First-principles data

At the HISS level, aluminum incorporated on the cobalt sublattice (AlCo) in hexagonal tricobalt nitride (1 in 18) (remark: doubtful: the k-mesh, or the interpolation on it, may be too coarse) shows a total magnetic moment per cell of 30 μB and a highest spin magnetic moment among all atomic sites of 2.171 μB.
At the LDA level, a neutral antimony-on-selenium antisite defect (SbSe) in CrSbSe [P2_13, cubic] (24-atom cell) (remark: doubtful: the moment doesn't fit the electron count, so bands are partly filled on this k-mesh) shows a total magnetic moment per cell of 24.11 μB and a highest spin magnetic moment among all atomic sites of 3.432 μB.
According to DD-RSH-CAM, a neutral francium-site vacancy (VFr) in FrNa2P [Pmmn, orthorhombic] (32-atom cell) has a total magnetic moment per cell of 1 μB and a highest spin magnetic moment among all atomic sites of 0.091 μB.
At the HISS level, Bi substituting for Pd in L12 FePd3 [Pm-3m] (1 in 24) (remark: doubtful) shows a total magnetic moment per cell of 33.62 μB.
At the r²SCAN level, a neutral La-on-Fe antisite (7-fold site) in LaFe3Ge2 [P63/mmc] (36-atom cell) (remark: doubtful) shows a total magnetic moment per cell of 39.39 μB.
At the r²SCAN level, Cd substituting for In (6-fold site) in Ba2In2O5 [Pmm2] (25% Cd) (remark: doubtful) shows a total magnetic moment per cell of 0.375 μB and a highest spin magnetic moment among all atomic sites of 0.084 μB.
At the GGA-PBEsol level, zirconium incorporated on the indium sublattice (ZrIn) (site 2 of 2) in Gd3InO6 [R-3, rhombohedral] (1 in 4) shows a total magnetic moment per cell of 83.07 μB and a highest spin magnetic moment among all atomic sites of 6.806 μB.
At the r²SCAN level, a neutral germanium-site vacancy (VGe) (site 2 of 2) in 4H-germanium carbide (32-atom cell) shows a total magnetic moment per cell of 0.000 μB and a highest spin magnetic moment among all atomic sites of 0.437 μB.
At the HSE level, rhodium incorporated on the silicon sublattice (RhSi) in cubic perovskite strontium metasilicate (1 in 8) shows a total magnetic moment per cell of 1 μB and a highest spin magnetic moment among all atomic sites of 0.590 μB.
At the LDA level, lead incorporated on the thallium sublattice (PbTl) (site 1 of 2) in RbScTl2I6 [R3, rhombohedral] (1 in 6) (remark: doubtful) shows a total magnetic moment per cell of 0.999 μB.
According to HSEsol, titanium incorporated on the vanadium sublattice (Ti_V) in V2NbMoS8 [Imm2, orthorhombic] (1 in 4) has a total magnetic moment per cell of 3.002 μB and a highest spin magnetic moment among all atomic sites of 1.079 μB.
According to PBEsol+U, iron incorporated on the silicon sublattice (FeSi) (site 1 of 2) in keatite (silica) [P4_32_12, tetragonal] (1 in 12) has a total magnetic moment per cell of 3.999 μB and a highest spin magnetic moment among all atomic sites of 3.636 μB.
At the TM level, neutral interstitial germanium (Ge_i) in Ag2FeGeSe4 [Pmn2_1, orthorhombic] (32-atom cell) shows a total magnetic moment per cell of 0.086 μB and a highest spin magnetic moment among all atomic sites of 3.095 μB.
According to GGA-PBEsol, a neutral hydrogen interstitial (H_i) in ordered Ge3.5Si3.5C [Cm, monoclinic] (32-atom cell) (remark: doubtful: it relaxed to a cell whose proportions differ from the given one's by over 8%) has a total magnetic moment per cell of 0.497 μB and a highest spin magnetic moment among all atomic sites of 0.080 μB.
At the r2SCAN+rVV10 level, Al substituting for O in LiLa2FeO6 [R-3] (1 in 24) (remark: not the ground state) shows a total magnetic moment per cell of 17 μB and a highest spin magnetic moment among all atomic sites of 3.929 μB.
According to r²SCAN, a neutral magnesium-site vacancy (VMg) (next to 3 S and 1 Se) in Mg2Cd2S3Se [Cm, monoclinic] (32-atom cell) has a total magnetic moment per cell of 2 μB and a highest spin magnetic moment among all atomic sites of 0.387 μB.
According to optPBE-vdW, indium incorporated on the vanadium sublattice (In_V) in scandium vanadate (ScVO4) [C2/c, monoclinic] (1 in 4) has a total magnetic moment per cell of 2 μB and a highest spin magnetic moment among all atomic sites of 0.479 μB.
At the LDA+U level, rubidium incorporated on the barium sublattice (RbBa) in Ba2LaFeO6 [Fm-3m, cubic] (1 in 8) (remark: not the ground state) shows a total magnetic moment per cell of 13 μB and a highest spin magnetic moment among all atomic sites of 2.767 μB.
According to r²SCAN, Bi substituting for Pb in CsPbBr3 [R-3c] (1 in 6) (remark: doubtful) has a total magnetic moment per cell of 0.333 μB and a highest spin magnetic moment among all atomic sites of 0.111 μB.
At the HSE level, selenium incorporated on the bromine sublattice (SeBr) (2-fold site) in potassium tribromide (KBr3) [R-3m, rhombohedral] (1 in 24) shows a total magnetic moment per cell of 1 μB and a highest spin magnetic moment among all atomic sites of 0.588 μB.
According to GGA-PBEsol, chlorine incorporated on the sulfur sublattice (ClS) (site 2 of 3) in AlPS3Se [P1, triclinic] (1 in 18) has a total magnetic moment per cell of 1 μB and a highest spin magnetic moment among all atomic sites of 0.216 μB.
At the GGA-PBEsol level, lutetium incorporated on the calcium sublattice (LuCa) in scheelite-type calcium molybdate [I4_1/a, tetragonal] (25% Lu) shows a total magnetic moment per cell of 0.998 μB and a highest spin magnetic moment among all atomic sites of 0.170 μB.
According to N12, selenium incorporated on the bromine sublattice (SeBr) (site 4 of 5) in Y6NiBr10 [P-1, triclinic] (1 in 20) has a total magnetic moment per cell of 0.994 μB and a highest spin magnetic moment among all atomic sites of 0.096 μB.
According to r2SCAN+rVV10, Cd substituting for Hg in Cs2CrHg2Br4 [I4/mmm] (1 in 8) has a total magnetic moment per cell of 16 μB and a highest spin magnetic moment among all atomic sites of 3.611 μB.
At the PBEsol+SOC level, Ni substituting for W in WO3 [Pm-3m] (1 in 8) (remark: doubtful: the moment doesn't fit the electron count, so bands are partly filled on this k-mesh) shows a total magnetic moment per cell of 1.333 μB, a highest spin magnetic moment among all atomic sites of 0.316 μB and a maximum absolute local orbital moment of 0.034 μB.
At the HISS level, a neutral chromium-site vacancy (VCr) in CuCoCr4S8 [F-43m, cubic] (28-atom cell) shows a total magnetic moment per cell of 22 μB and a highest spin magnetic moment among all atomic sites of 3.012 μB.
According to DD-r2SCANH, a neutral Cu-on-Se antisite in Cs4KCuO2Se [P4/mmm] (36-atom cell) (remark: doubtful) has a total magnetic moment per cell of 1 μB.
According to r²SCAN, chromium incorporated on the silver sublattice (CrAg) in delafossite silver aluminate [R-3m, rhombohedral] (25% Cr) has a total magnetic moment per cell of 5 μB.
According to r²SCAN, a neutral iron-site vacancy (VFe) in pseudobrookite-type iron dititanate (48-atom cell) has a total magnetic moment per cell of 22 μB and a highest spin magnetic moment among all atomic sites of 3.754 μB.
At the GGA-PBEsol level, arsenic incorporated on the tellurium sublattice (AsTe) (4-fold site) in CsAlTe2 [C2, monoclinic] (1 in 16) shows a total magnetic moment per cell of 1 μB and a highest spin magnetic moment among all atomic sites of 0.354 μB.
According to LDA, a neutral magnesium-site vacancy (VMg) in CaMg2MnSe4 [Fmmm, orthorhombic] (32-atom cell) (remark: doubtful: the moment doesn't fit the electron count, so bands are partly filled on this k-mesh) has a total magnetic moment per cell of 1.873 μB and a highest spin magnetic moment among all atomic sites of 4.551 μB.
According to GGA-PBEsol, nitrogen incorporated on the oxygen sublattice (NO) (next to 4 Mg and 2 Ni) in MgNiO2 [Pmmm, orthorhombic] (1 in 24) has a total magnetic moment per cell of 1 μB and a highest spin magnetic moment among all atomic sites of 1.372 μB.